We ran r2SCAN+D3(BJ)-ATM on Mg3BeH4F4 (C2) and found that its average electron effective mass is 0.95 m0.
When BaMgNa2V2O8 (P-3) is calculated with DFT-PBEsol (remark: doubtful), the average electron effective mass is 4.00 m0.
We ran PBEsol+D3 on NaSr2LaS4 (P2/m) and found that its average electron effective mass is 0.44 m0.
We ran DFT (r2SCAN) on Al2ZnSnN4 (Pm) and found that its average electron effective mass is 0.20 m0.
When Cs2SeF4Cl2 (I4/m) is calculated with DFT-PBEsol (remark: doubtful), the average electron effective mass is 2.01 m0.
We ran DFT-PBEsol on ScHfTaO6 (P42nm) (remark: doubtful) and found that its average electron effective mass is 1.43 m0.
We ran DFT (r2SCAN) on NaLi3B2F10 (C2/m) and found that its average electron effective mass is 0.68 m0.
We ran DFT (LDA) on KInO2 (Pna21) and found that its average electron effective mass is 0.35 m0.